* ZrHfSe₄ in R3̄m, -0.5% (0001) biaxial strain: DFT-PBEsol lattice strain Δd/d_0 of the (0001) planes 0.372 %
* ZrHf₄CN₄ in R3m: DFT-PBE atomic volume 12 Å3/atom
* YGaIn₂N₄ in Pm, +1% [001] uniaxial strain: GW (G₀W₀@PBE) computed VBM–CBM gap 1.1 eV
* ReWO₆ in P4/mmm, -3.6% (001) biaxial strain, out-of-plane dimension fixed: DFT-PBE (remark: doubtful) shortest O nearest-neighbour distance 1.831 Å